Relaxed structures from a DFT study of these cases, among others:
- a bilayer of GaSe-type GaInSe2 (Se-Ga-In-Se from the bottom) on ZrSe2 in AbC AbbA stacking; sites lettered from the bottom, anions in capitals, strained to a common lattice
- a bilayer of GaSe-type GaInSe2 (Se-Ga-In-Se from the bottom) on ZrSe2 in AbC BccB stacking; sites lettered from the bottom, anions in capitals, strained to a common lattice
- a bilayer of GaSe-type GaInSe2 (Se-Ga-In-Se from the bottom) on ZrSe2 midway between AbC AbbA and AbC BccB stacking; sites lettered from the bottom, anions in capitals, strained to a common lattice
- a bilayer of GaSe-type GaInSe2 (Se-Ga-In-Se from the bottom) on ZrSe2 in AbC CaaC stacking; sites lettered from the bottom, anions in capitals, strained to a common lattice
- a bilayer of GaSe-type GaInSe2 (Se-Ga-In-Se from the bottom) on ZrSe2 sliding from AbC AbbA to AbC BccB stacking; sites lettered from the bottom, anions in capitals, strained to a common lattice
- a bilayer of GaSe-type GaInSe2 (Se-Ga-In-Se from the bottom) on ZrSe2 with its upper layer shifted 1/6 of the cell's long diagonal from AbC CaaC stacking; sites lettered from the bottom, anions in capitals, strained to a common lattice
- a bilayer of GaSe-type GaInSe2 (Se-Ga-In-Se from the bottom) on ZrSe2 with its upper layer shifted 5/12 of the cell's long diagonal from AbC CaaC stacking; sites lettered from the bottom, anions in capitals, strained to a common lattice
- a bilayer of GaSe-type GaInSe2 (Se-Ga-In-Se from the bottom) on ZrSe2 with its upper layer shifted 7/12 of the cell's long diagonal from AbC CaaC stacking; sites lettered from the bottom, anions in capitals, strained to a common lattice

They can include metastable forms, forms that only their symmetry keeps from distorting, and reference structures, such as a clean host or a free molecule. Many lattices were held, and may come from another functional.

A free-standing sheet (1 Ga, 1 In, 4 Se and 1 Zr atoms), relaxed in r2SCAN+rVV10:
7
Lattice="3.3188 -1.9161 0 3.3188 1.9161 0 0 0 26" pbc="T T F"
Se 0 0 6.981
Zr 2.213 0 8.531
Se 4.425 0 10.081
Se 4.425 0 13.89
Ga 0 0 15.025
In 0 0 17.638
Se 4.425 0 19.01

A free-standing sheet (1 Ga, 1 In, 4 Se and 1 Zr atoms), relaxed in r2SCAN+rVV10 with the layers' lateral shift held:
7
Lattice="3.3188 -1.9161 0 3.3188 1.9161 0 0 0 26" pbc="T T F"
Se 0.001 0 7.128
Zr 2.216 0 8.679
Se 4.421 0 10.229
Se 5.549 0 13.759
Ga 1.118 0 14.894
In 1.092 0 17.506
Se 5.517 0 18.878

A free-standing sheet (1 Ga, 1 In, 4 Se and 1 Zr atoms), relaxed in r2SCAN+rVV10:
7
Lattice="3.3188 -1.9161 0 3.3188 1.9161 0 0 0 26" pbc="T T F"
Se 0 0 7.317
Zr 2.213 0 8.867
Se 4.425 0 10.419
Se 0 0 13.548
Ga 2.213 0 14.681
In 2.213 0 17.294
Se 0 0 18.666

A free-standing sheet (1 Ga, 1 In, 4 Se and 1 Zr atoms), relaxed in r2SCAN+rVV10 with the layers' lateral shift held:
7
Lattice="3.3188 -1.9161 0 3.3188 1.9161 0 0 0 26" pbc="T T F"
Se 6.636 0 7.28
Zr 2.212 0 8.831
Se 4.427 0 10.382
Se 0.543 0 13.594
Ga 2.76 0 14.728
In 2.774 0 17.341
Se 0.561 0 18.712

A free-standing sheet (1 Ga, 1 In, 4 Se and 1 Zr atoms), relaxed in r2SCAN+rVV10 with the layers' lateral shift held:
7
Lattice="3.3188 -1.9161 0 3.3188 1.9161 0 0 0 26" pbc="T T F"
Se 6.636 0 7.233
Zr 2.213 0 8.783
Se 4.425 0 10.334
Se 1.104 0 13.635
Ga 3.319 0 14.769
In 3.32 0 17.382
Se 1.107 0 18.754

A free-standing sheet (1 Ga, 1 In, 4 Se and 1 Zr atoms), relaxed in r2SCAN+rVV10 with the layers' lateral shift held:
7
Lattice="3.3188 -1.9161 0 3.3188 1.9161 0 0 0 26" pbc="T T F"
Se 0 0 7.234
Zr 2.215 0 8.784
Se 4.423 0 10.335
Se 1.665 0 13.628
Ga 3.877 0 14.763
In 3.866 0 17.376
Se 1.654 0 18.748

A free-standing sheet (1 Ga, 1 In, 4 Se and 1 Zr atoms), relaxed in r2SCAN+rVV10:
7
Lattice="3.3188 -1.9161 0 3.3188 1.9161 0 0 0 26" pbc="T T F"
Se 0 0 7.244
Zr 2.213 0 8.794
Se 4.425 0 10.345
Se 2.213 0 13.602
Ga 4.425 0 14.737
In 4.425 0 17.35
Se 2.213 0 18.721

A free-standing sheet (1 Ga, 1 In, 4 Se and 1 Zr atoms), relaxed in r2SCAN+rVV10 with the layers' lateral shift held:
7
Lattice="3.3188 -1.9161 0 3.3188 1.9161 0 0 0 26" pbc="T T F"
Se 0 0 7.118
Zr 2.208 0 8.668
Se 4.43 0 10.218
Se 3.3 0 13.766
Ga 5.516 0 14.901
In 5.548 0 17.514
Se 3.335 0 18.886

A free-standing sheet (1 Ga, 1 In, 4 Se and 1 Zr atoms), relaxed in rev-vdW-DF2:
7
Lattice="3.3204 -1.917 0 3.3204 1.917 0 0 0 26" pbc="T T F"
Se 0 0 6.991
Zr 2.214 0 8.552
Se 4.427 0 10.113
Se 4.427 0 13.812
Ga 0 0 14.982
In 0 0 17.61
Se 4.427 0 19.015

A free-standing sheet (1 Ga, 1 In, 4 Se and 1 Zr atoms), relaxed in rev-vdW-DF2 with the layers' lateral shift held:
7
Lattice="3.3204 -1.917 0 3.3204 1.917 0 0 0 26" pbc="T T F"
Se 0 0 7.133
Zr 2.219 0 8.694
Se 4.422 0 10.255
Se 5.556 0 13.684
Ga 1.122 0 14.854
In 1.088 0 17.483
Se 5.516 0 18.888

A free-standing sheet (1 Ga, 1 In, 4 Se and 1 Zr atoms), relaxed in rev-vdW-DF2:
7
Lattice="3.3204 -1.917 0 3.3204 1.917 0 0 0 26" pbc="T T F"
Se 0 0 7.327
Zr 2.214 0 8.887
Se 4.427 0 10.452
Se 0 0 13.47
Ga 2.214 0 14.638
In 2.214 0 17.267
Se 0 0 18.672

A free-standing sheet (1 Ga, 1 In, 4 Se and 1 Zr atoms), relaxed in rev-vdW-DF2 with the layers' lateral shift held:
7
Lattice="3.3204 -1.917 0 3.3204 1.917 0 0 0 26" pbc="T T F"
Se 6.639 0 7.284
Zr 2.213 0 8.845
Se 4.429 0 10.408
Se 0.539 0 13.52
Ga 2.758 0 14.689
In 2.778 0 17.318
Se 0.565 0 18.723

A free-standing sheet (1 Ga, 1 In, 4 Se and 1 Zr atoms), relaxed in rev-vdW-DF2 with the layers' lateral shift held:
7
Lattice="3.3204 -1.917 0 3.3204 1.917 0 0 0 26" pbc="T T F"
Se 6.639 0 7.229
Zr 2.215 0 8.789
Se 4.427 0 10.352
Se 1.102 0 13.567
Ga 3.32 0 14.737
In 3.323 0 17.366
Se 1.11 0 18.771

A free-standing sheet (1 Ga, 1 In, 4 Se and 1 Zr atoms), relaxed in rev-vdW-DF2 with the layers' lateral shift held:
7
Lattice="3.3204 -1.917 0 3.3204 1.917 0 0 0 26" pbc="T T F"
Se 6.64 0 7.224
Zr 2.217 0 8.784
Se 4.425 0 10.347
Se 1.665 0 13.565
Ga 3.879 0 14.735
In 3.869 0 17.364
Se 1.655 0 18.769

A free-standing sheet (1 Ga, 1 In, 4 Se and 1 Zr atoms), relaxed in rev-vdW-DF2:
7
Lattice="3.3204 -1.917 0 3.3204 1.917 0 0 0 26" pbc="T T F"
Se 0 0 7.237
Zr 2.214 0 8.797
Se 4.427 0 10.36
Se 2.214 0 13.536
Ga 4.427 0 14.707
In 4.427 0 17.336
Se 2.214 0 18.741

A free-standing sheet (1 Ga, 1 In, 4 Se and 1 Zr atoms), relaxed in rev-vdW-DF2 with the layers' lateral shift held:
7
Lattice="3.3204 -1.917 0 3.3204 1.917 0 0 0 26" pbc="T T F"
Se 0.001 0 7.114
Zr 2.207 0 8.675
Se 4.432 0 10.236
Se 3.302 0 13.699
Ga 5.519 0 14.869
In 5.551 0 17.497
Se 3.337 0 18.902

A free-standing sheet (1 Ga, 1 In, 4 Se and 1 Zr atoms), relaxed in optB86b-vdW:
7
Lattice="3.3136 -1.9131 0 3.3136 1.9131 0 0 0 26" pbc="T T F"
Se 0 0 6.991
Zr 2.209 0 8.556
Se 4.418 0 10.119
Se 4.418 0 13.813
Ga 0 0 14.984
In 0 0 17.608
Se 4.418 0 19.016

A free-standing sheet (1 Ga, 1 In, 4 Se and 1 Zr atoms), relaxed in optB86b-vdW with the layers' lateral shift held:
7
Lattice="3.3136 -1.9131 0 3.3136 1.9131 0 0 0 26" pbc="T T F"
Se 0 0 7.128
Zr 2.214 0 8.693
Se 4.413 0 10.257
Se 5.546 0 13.689
Ga 1.122 0 14.861
In 1.084 0 17.484
Se 5.503 0 18.892

A free-standing sheet (1 Ga, 1 In, 4 Se and 1 Zr atoms), relaxed in optB86b-vdW:
7
Lattice="3.3136 -1.9131 0 3.3136 1.9131 0 0 0 26" pbc="T T F"
Se 0 0 7.321
Zr 2.209 0 8.886
Se 4.418 0 10.453
Se 0 0 13.475
Ga 2.209 0 14.645
In 2.209 0 17.269
Se 0 0 18.677

A free-standing sheet (1 Ga, 1 In, 4 Se and 1 Zr atoms), relaxed in optB86b-vdW with the layers' lateral shift held:
7
Lattice="3.3136 -1.9131 0 3.3136 1.9131 0 0 0 26" pbc="T T F"
Se 6.625 0 7.28
Zr 2.209 0 8.844
Se 4.42 0 10.411
Se 0.538 0 13.525
Ga 2.752 0 14.695
In 2.773 0 17.319
Se 0.564 0 18.727

A free-standing sheet (1 Ga, 1 In, 4 Se and 1 Zr atoms), relaxed in optB86b-vdW with the layers' lateral shift held:
7
Lattice="3.3136 -1.9131 0 3.3136 1.9131 0 0 0 26" pbc="T T F"
Se 6.626 0 7.226
Zr 2.211 0 8.79
Se 4.418 0 10.356
Se 1.1 0 13.571
Ga 3.313 0 14.742
In 3.316 0 17.366
Se 1.107 0 18.774

A free-standing sheet (1 Ga, 1 In, 4 Se and 1 Zr atoms), relaxed in optB86b-vdW with the layers' lateral shift held:
7
Lattice="3.3136 -1.9131 0 3.3136 1.9131 0 0 0 26" pbc="T T F"
Se 6.626 0 7.22
Zr 2.212 0 8.784
Se 4.416 0 10.35
Se 1.662 0 13.569
Ga 3.872 0 14.741
In 3.86 0 17.365
Se 1.651 0 18.773

A free-standing sheet (1 Ga, 1 In, 4 Se and 1 Zr atoms), relaxed in optB86b-vdW:
7
Lattice="3.3136 -1.9131 0 3.3136 1.9131 0 0 0 26" pbc="T T F"
Se 0 0 7.234
Zr 2.209 0 8.798
Se 4.418 0 10.364
Se 2.209 0 13.54
Ga 4.418 0 14.712
In 4.418 0 17.336
Se 2.209 0 18.744

A free-standing sheet (1 Ga, 1 In, 4 Se and 1 Zr atoms), relaxed in optB86b-vdW with the layers' lateral shift held:
7
Lattice="3.3136 -1.9131 0 3.3136 1.9131 0 0 0 26" pbc="T T F"
Se 0.001 0 7.11
Zr 2.202 0 8.675
Se 4.424 0 10.239
Se 3.294 0 13.702
Ga 5.507 0 14.874
In 5.541 0 17.497
Se 3.331 0 18.905

A free-standing sheet (1 Ga, 1 In, 4 Se and 1 Zr atoms), relaxed in LDA:
7
Lattice="3.2617 -1.8831 0 3.2617 1.8831 0 0 0 26" pbc="T T F"
Se 0 0 7.105
Zr 2.174 0 8.653
Se 4.349 0 10.201
Se 4.349 0 13.806
Ga 0 0 14.955
In 0 0 17.53
Se 4.349 0 18.915

A free-standing sheet (1 Ga, 1 In, 4 Se and 1 Zr atoms), relaxed in LDA with the layers' lateral shift held:
7
Lattice="3.2617 -1.8831 0 3.2617 1.8831 0 0 0 26" pbc="T T F"
Se 6.523 0 7.255
Zr 2.178 0 8.803
Se 4.346 0 10.352
Se 5.453 0 13.673
Ga 1.099 0 14.822
In 1.073 0 17.397
Se 5.422 0 18.782

A free-standing sheet (1 Ga, 1 In, 4 Se and 1 Zr atoms), relaxed in LDA:
7
Lattice="3.2617 -1.8831 0 3.2617 1.8831 0 0 0 26" pbc="T T F"
Se 0 0 7.475
Zr 2.174 0 9.022
Se 4.349 0 10.578
Se 0 0 13.441
Ga 2.174 0 14.588
In 2.174 0 17.164
Se 0 0 18.549

A free-standing sheet (1 Ga, 1 In, 4 Se and 1 Zr atoms), relaxed in LDA with the layers' lateral shift held:
7
Lattice="3.2617 -1.8831 0 3.2617 1.8831 0 0 0 26" pbc="T T F"
Se 6.522 0 7.43
Zr 2.175 0 8.978
Se 4.35 0 10.532
Se 0.529 0 13.492
Ga 2.709 0 14.64
In 2.729 0 17.216
Se 0.555 0 18.601

A free-standing sheet (1 Ga, 1 In, 4 Se and 1 Zr atoms), relaxed in LDA with the layers' lateral shift held:
7
Lattice="3.2617 -1.8831 0 3.2617 1.8831 0 0 0 26" pbc="T T F"
Se 6.521 0 7.368
Zr 2.177 0 8.915
Se 4.348 0 10.468
Se 1.083 0 13.544
Ga 3.261 0 14.694
In 3.264 0 17.269
Se 1.09 0 18.653

A free-standing sheet (1 Ga, 1 In, 4 Se and 1 Zr atoms), relaxed in LDA with the layers' lateral shift held:
7
Lattice="3.2617 -1.8831 0 3.2617 1.8831 0 0 0 26" pbc="T T F"
Se 6.521 0 7.358
Zr 2.179 0 8.905
Se 4.347 0 10.457
Se 1.634 0 13.546
Ga 3.809 0 14.696
In 3.802 0 17.271
Se 1.627 0 18.655

A free-standing sheet (1 Ga, 1 In, 4 Se and 1 Zr atoms), relaxed in LDA:
7
Lattice="3.2617 -1.8831 0 3.2617 1.8831 0 0 0 26" pbc="T T F"
Se 0 0 7.365
Zr 2.174 0 8.911
Se 4.349 0 10.465
Se 2.174 0 13.523
Ga 4.349 0 14.673
In 4.349 0 17.248
Se 2.174 0 18.632

A free-standing sheet (1 Ga, 1 In, 4 Se and 1 Zr atoms), relaxed in LDA with the layers' lateral shift held:
7
Lattice="3.2617 -1.8831 0 3.2617 1.8831 0 0 0 26" pbc="T T F"
Se 0.002 0 7.236
Zr 2.169 0 8.784
Se 4.352 0 10.334
Se 3.248 0 13.687
Ga 5.425 0 14.836
In 5.449 0 17.411
Se 3.274 0 18.796

A free-standing sheet (1 Ga, 1 In, 4 Se and 1 Zr atoms), relaxed in r2SCAN+rVV10 with the layers' lateral shift held:
7
Lattice="3.3188 -1.9161 0 3.3188 1.9161 0 0 0 26" pbc="T T F"
Se 3.318 1.915 7.182
Zr 2.213 -0.003 8.733
Se 4.425 0.004 10.283
Se 1.106 0.459 13.684
Ga 3.321 0.464 14.819
In 3.317 0.497 17.432
Se 1.105 0.497 18.803
